According to PBEsol on HSE06 geometries, a complex of an Al dopant on a Hf site and a Li interstitial defect in monoclinic HfO2 (charge +1, spin 1/2, about C1 symmetry, nucleus: O with 3 Hf at 2.09 to 2.17 Å and 1 O at 2.17 Å, 2.17 Å from the atom with the most spin) has an isotropic hyperfine interaction with the oxygen-17 nucleus of -48.9 MHz, an axial component of the ¹⁷O hyperfine tensor, (A∥ − A_iso)/2 of -65.5 MHz, a ¹⁷O NQCC of -5.46 MHz and a N↑ − N↓ in the atom's Voronoi cell of 0.411 electrons.